Computed values

When a (11-20) slab of CuKTe in P6_3/mmc (8.8 Å thick film) is calculated with HSE12s, the computed lowest direct band-gap energy E_dir is 2.569 eV.
When Pd2GeO6 in C2/m is calculated with DFT-PBEsol, the computed lowest direct band-gap energy E_dir is 1.539 eV.
We ran HSEsol+SOC on a (0 1 0) slab of BaSI in C2/m (9.5 Å thick film) and found that its computed lowest direct band-gap energy E_dir is 2.529 eV.
We ran SG4 on Mg2HgZnTe4 in P3m1 and found that its computed lowest direct band-gap energy E_dir is 0.524 eV.
When MgCN2 in P6_3/mmc is calculated with HSEsol, the computed lowest direct band-gap energy E_dir is 5.351 eV.
We ran DFT (r2SCAN) on the (100) surface of K3InBr4 in I4/mmm (13.1 Å film) and found that its computed lowest direct band-gap energy E_dir is 3.201 eV.
We ran HSE12 on a (1 1 0) slab of ordered Cd0.5Zn0.5Te in Pmc2_1 (3.8 Å thick film) and found that its computed lowest direct band-gap energy E_dir is 3.019 eV.
We ran DFT (LDA) on the (110) surface of Al2AsBi in I-42d (8.5 Å film) and found that its computed lowest direct band-gap energy E_dir is 1.211 eV.
When the (100) surface of KBH4 in P42/nmc (9.3 Å film) is calculated with DFT (LDA), the computed lowest direct band-gap energy E_dir is 5.235 eV.
We ran hybrid DFT (HSE06) on a (0 1 0) slab of Cs2SiH2F4 in C2/m (5.9 Å thick film) and found that its computed lowest direct band-gap energy E_dir is 5.172 eV.
When a (1 0 0) slab of Zn2Hg2MgTe5 in I-4m2 (8.9 Å thick film) is calculated with DFT-PBEsol, the computed lowest direct band-gap energy E_dir is 1.027 eV.
We ran HISS on MgBaO2 in Pnma and found that its computed lowest direct band-gap energy E_dir is 5.582 eV.
We ran HISS on a (0 1 0) slab of AuScBaSe3 in P2_1/m (6.1 Å thick film) and found that its computed lowest direct band-gap energy E_dir is 2.168 eV.
We ran HSE06+D3 on Sb6SSe3Te5 in Cm and found that its computed lowest direct band-gap energy E_dir is 0.470 eV.
We ran DFT (LDA) on the (11-20) surface of KBiSSe in R3m (8.3 Å film) and found that its computed lowest direct band-gap energy E_dir is 1.898 eV.
We ran hybrid DFT (HSE06) on a (1 0 0) slab of Be2SrPAs in I4mm (7.4 Å thick film) (remark: doubtful: the cells may differ in a second way, such as a distortion that only some of them made, so their differences needn't come from the stated change) and found that its computed lowest direct band-gap energy E_dir is 1.478 eV.
When a (1 0 0) slab of TaAsO5 in P4/n (6.6 Å thick film) is calculated with DFT-PBEsol, the computed lowest direct band-gap energy E_dir is 2.958 eV.
We ran DFT-PBEsol on Hg2Zn3Te5 in Cm and found that its computed lowest direct band-gap energy E_dir is 0.279 eV.
When CdPb2SeTe2 in C2/m is calculated with HISS, the computed lowest direct band-gap energy E_dir is 1.312 eV.
When a two-dimensional crystal of MoSTe in Pmmn (2-layer stack) is calculated with DFT (LDA), the computed lowest direct band-gap energy E_dir is 1.137 eV.
When a two-dimensional crystal of Sn3ZrSe8 in P2/m (1 monolayer) is calculated with DFT (LDA) (remark: doubtful: the gap is so narrow that the bands may be crossed or inverted), the computed lowest direct band-gap energy E_dir is 0.198 eV.
When a sheet of CaTlI3 in P21/m (4 layers) is calculated with hybrid DFT (HSE06), the computed lowest direct band-gap energy E_dir is 3.967 eV and the harmonic mean of the directional hole effective masses is 1.288 mₑ.
We ran DFT (LDA) on a sheet of Bi4Sb2SeTe8 in Cm (2 layers) and found that its computed lowest direct band-gap energy E_dir is 0.552 eV.
When a (11-20) slab of Zn4CdSeTe4 in R3m (8.6 Å thick film) is calculated with hybrid DFT (HSE06), the computed lowest direct band-gap energy E_dir is 2.491 eV.